| Formula | Symmetry | System | Theory | Remark | Result |
|---|---|---|---|---|---|
| c-silicon | - | nearest-neighbor S_{Si}–N_{i} pair, charge state 0, Cs symmetry | RPBE at r²SCAN's lattice | may depend on the cell's size and k-points | mean separation of the defect's nitrogen atom from 3 neighbouring silicon atoms 1.752 Å; mean separation of the defect's sulfur atom from 3 neighbouring silicon atoms 2.333 Å |
| diamond-cubic Ge | Fd-3m | interstitial Cr, at the measured lattice, charge +1, spin 5/2, about Td symmetry, nucleus: Ge with 4 Ge at 2.43 to 2.44 Å, 5.01 Å from the atom with the most spin, mean of 4 alike | DD-PBE0 on HSE06 geometries | the isotropic part lacks core polarization | ⁷³Ge isotropic HF parameter a -2.55 MHz; b(⁷³Ge) (hyperfine tensor with A∥ = a + 2b) -0.05 MHz |
| Al(CH3CH(CH2)CH3)(CH2CHCH2)/NiAl(100) (Al-terminated) | - | - | RPBE//rev-vdW-DF2 | the same calculation in rev-vdW-DF2 missed its lab check | E_f [reference phases: Al(s), CH4(g), H2(g)] 5.38 eV |
| wurtzite zinc(II) oxide | P63mc | Te_{O}, most stable configuration of each charge state | DD-r²SCAN | not checked against measurements | lowest of the three principal elastic dipole components, charge +1, Fermi level pinned to the VBM (positive = lattice dilation) 17.8 eV; second-largest principal value of the elastic dipole tensor Pij at q = +1 with the Fermi level at the valence band edge (positive sign for expansion) 23.9 eV; largest eigenvalue of the defect force-dipole tensor at charge +1, with the Fermi level at the valence band edge (positive when the defect expands the lattice) 23.9 eV |